Within PBEsol, SnPbMg₂Se₂Te₂ (P3m1, trigonal) ((0001)-plane biaxial strain: -1%) (remark: doubtful) is found to have a m_e* of 0.40 mₑ.

Within LDA, silver thiogallate (P3m1, trigonal) (uniaxially strained by +3% along [112̄0]) (remark: doubtful: the cells may differ in a second way, such as a distortion that only some of them made, so their differences needn't come from the stated change) is found to have a m_e* of 0.30 mₑ.

Within optB88-vdW, La₂YIn₃S₆ (C2/m, monoclinic) is found to have a m_e* of 0.80 mₑ.

C₁₄H₂₄Si₂ (C2/m, monoclinic) (2 GPa) was studied in HISS (remark: doubtful), where its m_e* equals 1.67 mₑ.

Cu₂MoTe₄ (I4̄2m, tetragonal) was studied in r2SCAN+rVV10 (remark: doubtful), where its m_e* equals 0.72 mₑ.

A sheet of InSiTe3 was studied in LDA, where its m_e* equals 0.29 mₑ.

Within r2SCAN+rVV10, monosilane (C2/c, monoclinic) is found to have a m_e* of 0.67 mₑ.

GaBN₂ (P3m1, trigonal) ((0001)-plane biaxial strain: +2%, cell clamped out of plane) was studied in WC, where its m_e* equals 0.34 mₑ.

C₂H₈CaN₂O₄Te₂ (P2₁/c, monoclinic) (8 GPa) was studied in r²SCAN, where its m_e* equals 1.89 mₑ.

MgZn₃TeSe₃ (Cm, monoclinic) was studied in r²SCAN, where its m_e* equals 0.15 mₑ.

Within r²SCAN, SrBi₂SnO₆ (R3, rhombohedral) is found to have a m_e* of 1.27 mₑ.

calcium hexafluorotitanate (Fm3̄m, cubic) was studied in HSE06 (remark: doubtful), where its m_e* equals 4.71 mₑ.

Within r²SCAN, In2Ga3As2P3 (Imm2) is found to have a m_e* of 0.08 mₑ.

magnesium tetraboride (Pnma, orthorhombic) ((001)-plane biaxial strain: +3.6%) was studied in r²SCAN (remark: doubtful: the gap is so narrow that the bands may be inverted), where its m_e* equals 0.45 mₑ.

CaLa2Nb2O9 (I4/mmm) was studied in r²SCAN, where its m_e* equals 0.45 mₑ.

TlNbOBr₄ (C2, monoclinic) ((010)-plane biaxial strain: +1.6%, cell clamped out of plane) was studied in r2SCAN+rVV10 (remark: doubtful: the k-points may have missed a band edge, or a crossing of bands), where its m_e* equals 0.93 mₑ.

C₁₈H₁₄N₂O₂Te₂ (P2₁/c, monoclinic) was studied in HLE17 (remark: doubtful), where its m_e* equals 4.54 mₑ.

C₂H₄S₂ (Pna2₁, orthorhombic) ([010]–[100] shear strain: +2.25%) was studied in r2SCAN+D4 (remark: doubtful: the cell may not be fully relaxed), where its m_e* equals 2.41 mₑ.

C₈H₆BrN₃O₂ (P1̄, triclinic) ((001)-plane biaxial strain: -1.2%) was studied in r2SCAN+D3(BJ) (remark: doubtful), where its m_e* equals 3.98 mₑ.

Y₆ScGaN₈ (P2/m, monoclinic) ((001)-plane biaxial strain: +1.5%) was studied in PBEsol (remark: doubtful: the gap is so narrow that the bands may be inverted), where its m_e* equals 0.19 mₑ.

Ac₂SiI₂ (P3̄m1, trigonal) ((0001)-plane biaxial strain: +2%, cell clamped out of plane) was studied in rMS-RPBEl, where its m_e* equals 0.39 mₑ.

Li₃ReO₄ (Imm2, orthorhombic) was studied in r²SCAN, where its m_e* equals 2.08 mₑ.

yttrium oxytelluride (I4/mmm, tetragonal) ((110)-plane biaxial strain: +1%) was studied in r²SCAN (remark: doubtful), where its m_e* equals 1.67 mₑ.

COSe (R3m, rhombohedral) (1 GPa) was studied in HSE06+D3 (remark: doubtful), where its m_e* equals 1.25 mₑ.

NaLiGeTeO₆ (R3, rhombohedral) was studied in PBEsol, where its m_e* equals 0.48 mₑ.

ZrMoWO₈ (Cm, monoclinic) (uniaxially strained by -0.75% along [010]) was studied in GLLB-SC, where its m_e* equals 1.27 mₑ.

Mg₃Pb₄S₃Se₄ (R3m, rhombohedral) was studied in PBEsol (remark: doubtful: the gap is so narrow that the bands may be inverted), where its m_e* equals 0.28 mₑ.

quartz (silicon dioxide) (P3₂21, trigonal) ([0001]–[112̄0] shear strain: +4.5%) was studied in PBEsol (remark: doubtful: the differences between the cells may be largely numerical noise or rounding), where its m_e* equals 0.50 mₑ. When SiO2 (amorphous) is measured, the electron mass is 0.5 m_e (film, tunnelling effective mass, thermally grown thin oxide, Fowler-Nordheim tunnelling).

Within r²SCAN, M-type lutetium tantalate (C2/c, monoclinic) ((001)-plane biaxial strain: -0.5%) (remark: doubtful) is found to have a m_e* of 1.62 mₑ.

C₁₀H₁₁NTe (P1̄, triclinic) (2 GPa) was studied in optPBE-vdW, where its m_e* equals 1.77 mₑ.

scheelite-type CaMoO4 (I41/a) was studied in r²SCAN, where its m_e* equals 2.73 mₑ.

Within TPSS, CsGaTe₂ (Ama2, orthorhombic) is found to have a m_e* of 0.82 mₑ.